{"compound": "YMgPd", "space_group": "P-62m", "method": "r2SCAN meta-GGA", "states at the Fermi level [per eV per atom]": 0.83}
{"compound": "LaMgAu2Ga2", "space_group": "P-3m1, #164", "method": "r2SCAN meta-GGA", "states at the Fermi level [per eV per atom]": 0.47}
{"compound": "SmFeB4", "space_group": "Pbam, #55", "method": "r2SCAN meta-GGA", "states at the Fermi level [per eV per atom]": 0.21}
{"compound": "NdCo3P2", "space_group": "Pmmn, #59", "method": "r2SCAN meta-GGA", "states at the Fermi level [per eV per atom]": 0.47}